one Bi adatom on adsorbate-free wurtzite ZnO(10-10), before reaction with the surface by HSE06+D3(BJ)//r²SCAN+rVV10 (remark: the same calculation in r2SCAN+rVV10 missed its lab check) => adatom adsorption energy vs. free atom, sign chosen so that positive means bound 1.68 eV
a single In adatom on TiN(111), with a full layer of NH in the places of the next N, unreacted with the surface by RPBE (remark: the same calculation in r2SCAN+rVV10 missed its lab check; an idealized termination) => adatom adsorption energy vs. free atom, sign chosen so that positive means bound 1.17 eV
single Re adatom on a free monolayer of MoS2, with one top S in 16 missing, before reaction with the surface by r²SCAN+rVV10 (remark: this method missed its lab check) => adatom adsorption energy vs. free atom, sign chosen so that positive means bound 4.72 eV
single In_ad on Mo(110) + 0.5 ML O (2×1 adlayer in 3-fold hollows), before reaction with the surface by RPBE (remark: the same calculation in r2SCAN+rVV10 missed its lab check) => adatom adsorption energy vs. free atom, sign chosen so that positive means bound 2.04 eV
single Al adatom on hydroxylated monoclinic HfO2(-111), with 2.3 terminal OH and 2.3 bridging OH per nm², before reaction with the surface by PBEsol (remark: the same calculation in r2SCAN+rVV10 missed its lab check) => adatom adsorption energy vs. free atom, sign chosen so that positive means bound 2.31 eV
a single Fe adatom on α-cristobalite SiO2(101) with 4.9 F per nm², unreacted with the surface by HSE06+D3(BJ)//r²SCAN+rVV10 (remark: the same calculation in r2SCAN+rVV10 missed its lab check) => adatom adsorption energy vs. free atom, sign chosen so that positive means bound 0.22 eV
a single Mn adatom on bare ZrN(100), unreacted with the surface by r²SCAN+rVV10 (remark: this method missed its lab check) => adatom adsorption energy vs. free atom, sign chosen so that positive means bound 2.12 eV
isolated Fe adatom on clean β-Si3N4(0001), before reaction with the surface by HSE06+D3(BJ)//r²SCAN+rVV10 (remark: the same calculation in r2SCAN+rVV10 missed its lab check; the surface is metastable, as it has a lower form) => adatom adsorption energy vs. free atom, sign chosen so that positive means bound 4.36 eV
one Sb adatom on unpassivated Ge(100) with buckled Ge–Ge dimers in a p(2×2) arrangement, before reaction with the surface by r²SCAN+rVV10 (remark: this method missed its lab check; may include a change of the surface itself; the intact adatom is only metastable) => adatom adsorption energy vs. free atom, sign chosen so that positive means bound 2.64 eV
isolated In adatom on clean β-Mo2N(001), before reaction with the surface by PBEsol (remark: the same calculation in r2SCAN+rVV10 missed its lab check) => adatom adsorption energy vs. free atom, sign chosen so that positive means bound 3.21 eV
lone Sb ad-atom on Al(111), before reaction with the surface by r²SCAN+rVV10 (remark: this method missed its lab check) => adatom adsorption energy vs. free atom, sign chosen so that positive means bound 3.26 eV
one Fe adatom on unpassivated Si(100) with buckled Si–Si dimers in a p(2×2) arrangement, before reaction with the surface by PBEsol (remark: the same calculation in r2SCAN+rVV10 missed its lab check; an atom lies within the surface; the intact adatom is only metastable) => adatom adsorption energy vs. free atom, sign chosen so that positive means bound 4.96 eV
adsorbed Mn monomer on clean NiSi(010) (Miller indices referred to the Pnma cell with shortest edge b), incl. any reaction with the surface by RPBE (remark: the same calculation in r2SCAN+rVV10 missed its lab check; it reacts with the surface, and a lower structure may well be missing; the thin slab distorts; the surface is metastable, as it has a lower form) => adatom adsorption energy vs. free atom, sign chosen so that positive means bound 3.41 eV
a single Mg adatom on bare GaAs(110), unreacted with the surface by HSE06+D3(BJ)//r²SCAN+rVV10 (remark: the same calculation in r2SCAN+rVV10 missed its lab check) => adatom adsorption energy vs. free atom, sign chosen so that positive means bound 1.60 eV
lone Pd ad-atom on Ag(111), before reaction with the surface by r²SCAN+rVV10 (remark: this method missed its lab check) => adatom adsorption energy vs. free atom, sign chosen so that positive means bound 3.07 eV
a single Nb adatom on monolayer 1T-SnS2, including any reaction with the surface by r²SCAN+rVV10 (remark: this method missed its lab check; it reacts with the surface, and a lower structure may well be missing) => adatom adsorption energy vs. free atom, sign chosen so that positive means bound 5.77 eV
single W adatom on bare Si0.5Ge0.5(100), with buckled dimers (p(2×2)), incl. any reaction with the surface by rev-vdW-DF2 (remark: the same calculation in r2SCAN+rVV10 missed its lab check; may include a change of the surface itself; it reacts with the surface, and a lower structure may well be missing) => adatom adsorption energy vs. free atom, sign chosen so that positive means bound 5.85 eV
lone Mg adatom on an octahedrally coordinated (1T) HfS2 monolayer, before reaction with the surface by r²SCAN+rVV10 (remark: this method missed its lab check) => adatom adsorption energy vs. free atom, sign chosen so that positive means bound 1.52 eV